Calculated properties

compound; space group; experiment; theory; remark; result
cubic diyttrium carbide; Fd3̄m; -; DFT (r2SCAN); -; "unscreened plasma energy of free electrons 2.13 eV; lowest plasmon 12.57 eV; sunlight absorbed by an opaque piece 62 %; daylight through a 10 nm film 37 %; mean interband ε2 from 800 to 2500 nm 13"
tetragonal ErNiB₄; I4/mmm; -; DFT (r2SCAN); -; "mean Bader charge (Er) 1.81 e; mean Bader charge (Ni) -0.11 e; mean Bader charge (B) -0.42 e"
rhombohedral NiFe₂(PO₄)₃; R3̄c; -; hybrid DFT (HSE06); -; calculated gap of one spin 3.50 eV
orthorhombic SrCaPd₁₀; Pmmm; -; DFT (r2SCAN); -; formation energy -0.38 eV per atom
orthorhombic Na₄CaH₆; Cmcm; -; r²SCAN shifted to the HSE06 gap; -; "onset of direct absorption at 1 per μm 4.88 eV; calculated onset above band gap 0.74 eV; onset of direct absorption at 10 per μm 5.26 eV; direct absorption at 589 nm 0.00 per μm; efficiency of an ideal solar cell 0.5 μm thick by direct absorption 0.0 %"
rhombohedral Rb₃La₃HfS₈; R3̄m; -; r²SCAN+rVV10; -; "mean Bader basin volume (Rb) 28.3 Å³; mean Bader basin volume (La) 21.6 Å³; mean Bader basin volume (Hf) 12.7 Å³; mean Bader basin volume (S) 34.4 Å³"
trigonal InVMo₂O₈; P3̄m1; -; r²SCAN+U; -; calculated band gap 1.36 eV
Rb2KPu3O12; R-3m; -; DFT (r2SCAN); -; magnetisation 0.037 T
orthorhombic TaFeSi; Pnma; -; DFT (r2SCAN); -; "plasma frequency 2.44 eV; rms Fermi velocity 2.30 ×10⁵ m/s; resistivity times mean free path 20.5 ×10⁻¹⁶ Ω m²; lowest plasma frequency 2.14 eV; highest plasma frequency 2.59 eV; resistivity times mean free path along best axis 18.1 ×10⁻¹⁶ Ω m²"
monoclinic Ca₃IrC₄; C2/m; -; DFT (r2SCAN); metallic, and in good metals electrons carry most of the heat; "bulk over shear modulus 2.35; longitudinal sound speed 5.01 km/s; transverse sound speed 2.61 km/s; mean sound speed 2.92 km/s; Debye temperature 344 K; minimum lattice thermal conductivity 0.89 W/(m K)"
6H-rubidium zinc fluoride; -; -; DFT (r2SCAN); -; distance to the next valence band 0.00 eV
TlPa(BO3)2; C2/c; -; DFT (r2SCAN); -; "energy above hull 42 meV/atom; cohesive energy 6.55 eV/atom; density 6.17 g/cm³; formation energy with spin-orbit coupling -2.751 eV/atom"
orthorhombic InSb₃; Amm2; -; r²SCAN+rVV10; -; "electrons per atom (filled shells, In 5s) 1.3; band centre from the Fermi level (filled shells, In 5s) -5.22 eV; electrons per atom (filled shells, In 5p) 1.8; electrons per atom (filled shells, Sb 5s) 1.7; band centre from the Fermi level (filled shells, Sb 5s) -9.12 eV; electrons per atom (filled shells, Sb 5p) 3.2"
orthorhombic Ba₂Sc₂O₅; Pbam; -; DFT (r2SCAN); -; volume 15.6 Å³ per atom
Y8SbTe4Se3; R-3m; -; r²SCAN+rVV10; -; "unscreened plasma energy of free electrons 3.19 eV; least unscreened plasma energy over polarisations 2.44 eV; lowest plasmon 15.96 eV; plasmonic quality −ε1/ε2 at 633 nm 0.27; sunlight absorbed by an opaque piece 51 %; daylight through a 10 nm film 62 %"
monoclinic Y₆Ge₃Se₂S; C2/m; -; DFT (r2SCAN); -; "permittivity at 633 nm (ε1) 4.8; permittivity at 633 nm (ε2) 10"
monoclinic Ca₃Cu₃(PO₄)₄; P2₁/c; -; r²SCAN+U; -; "other spins edge below the valence band top 0.08 eV; other spins edge above the conduction band bottom 0.04 eV"
monoclinic KTlMn₂Br₆; C2/c; -; r²SCAN+U+rVV10; -; "electrons per atom (filled shells, K 3p) 6.0; band centre from the valence band top (filled shells, K 3p) -12.52 eV; electrons per atom (filled shells, Tl 6s) 1.9; band centre from the valence band top (filled shells, Tl 6s) -3.33 eV; electrons per atom (filled shells, Tl 6p) 0.9; electrons per atom (filled shells, Mn 3d) 5.2"
Sr3Sc2Bi4; C2/m; -; r²SCAN+rVV10; -; "plasma frequency 1.38 eV; rms Fermi velocity 2.32 ×10⁵ m/s; resistivity times mean free path 73.1 ×10⁻¹⁶ Ω m²; lowest plasma frequency 0.57 eV; highest plasma frequency 2.10 eV; resistivity times mean free path along best axis 38.6 ×10⁻¹⁶ Ω m²"
CoFeO(BO₃) warwickite; Pnma; -; r²SCAN+U shifted to the HSE06 gap; -; "calculated onset above band gap 0.61 eV; onset of direct absorption at 10 per μm 3.15 eV; direct absorption at 589 nm 0.00 per μm; efficiency of an ideal solar cell 0.5 μm thick by direct absorption 6.8 %"
triclinic Ni₂Mn₃Ti(PO₄)₆; P1; -; r²SCAN+U; -; "other spins edge below the valence band top 0.02 eV; other spins edge above the conduction band bottom 0.79 eV"
orthorhombic dicopper tin trisulfide; Cmc2₁; Cu2SnS3 (phase not stated): longitudinal speed of sound 4.95 km/s (298 K, ultrasonic), Debye temperature 214 K; DFT (r2SCAN); -; "bulk over shear modulus 2.50; longitudinal sound speed 4.89 km/s; transverse sound speed 2.50 km/s; mean sound speed 2.80 km/s; Debye temperature 307 K; minimum lattice thermal conductivity 0.75 W/(m K)"
Ti2Zn2GaAl; P-6m2; -; DFT (r2SCAN); -; resistivity times mean free path along worst axis 40.0 ×10⁻¹⁶ Ω m²
orthorhombic Ba₂OF₂; Ibam; -; DFT (r2SCAN); -; "quadrupole coupling size (O) 1.18 MHz; highest NQR line (O) 0.318 MHz; field gradient Vzz (F) 1.25 ×10²¹ V/m²; field gradient's asymmetry (F) 0.48"
orthorhombic FeZn₅; Cmmm; -; DFT (r2SCAN); -; "field gradient Vzz (Fe) -0.18 ×10²¹ V/m²; field gradient's asymmetry (Fe) 0.87"
monoclinic BaCeI₄; C2/c; -; r²SCAN+U; -; states at the Fermi level 0.53 per eV per atom
monoclinic CuPuCl₆; C2/m; -; r²SCAN+rVV10; -; "sizes of spin moments (with spin-orbit coupling, Cu) 0.58 μB; sizes of spin moments (with spin-orbit coupling, Pu) 3.70 μB; net spin moment (with spin-orbit coupling) 2.86 μB per formula unit"
tetragonal Sc₂MoO₆; P4₂/mnm; -; DFT (r2SCAN); -; mean electron effective mass 2.80 electron masses
SrNiTiS3; P21/m; -; DFT (r2SCAN); -; "mean Bader charge (Sr) 1.51 e; mean Bader charge (Ni) 0.29 e; mean Bader charge (Ti) 1.74 e; mean Bader charge (S) -1.18 e"
Cu3FeCmTi3O12; R-3; -; r²SCAN+U; -; "sizes of spin moments (with spin-orbit coupling, Cu) 0.68 μB; sizes of spin moments (with spin-orbit coupling, Fe) 4.00 μB; sizes of spin moments (with spin-orbit coupling, Cm) 6.43 μB; net spin moment (with spin-orbit coupling) 8.83 μB per formula unit"
monoclinic CaYCuTe₃; P2₁/m; -; r²SCAN+rVV10 shifted to the HSE06 gap; -; "refractive index at long wavelengths 2.85; electronic permittivity 8.11; refractive index at 589 nm 3.30; birefringence at long wavelengths 0.113; birefringence at 589 nm 0.293; onset of direct absorption at 1 per μm 1.99 eV"
orthorhombic Sr₂AgSn₃; Pmm2; -; DFT (r2SCAN); -; "states at the Fermi level per eV per atom of its element (Sr 4d) 0.35; states at the Fermi level per eV per atom of its element (Ag 4d) 0.046; states at the Fermi level per eV per atom of its element (Sn 5s) 0.037; states at the Fermi level per eV per atom of its element (Sn 5p) 0.36"